Calculated properties

rigid-ion Morse (force field) run on GeSiO4 (P63mc) finished: volume per atom = 18.9 Å^3/atom
PET-OMat-S (machine-learned potential) run on ScGaBN3 (P-3m1) finished: ΔH_f = -0.27 eV atom⁻¹
PBEsol run on orthorhombic Ni5AuZn6 intermetallic (Pmmm, No. 47), uniaxial strain ∥ [100]: +1% finished: longest Zn–neighbour distance in the first coordination sphere = 2.866 Å, average Poisson strain = -0.384 %
PBEsol run on rock-salt BaTe (Fm-3m) (remark: without LO-TO splitting) finished: maximum zone-center phonon frequency (no LO-TO splitting) = 96 cm-1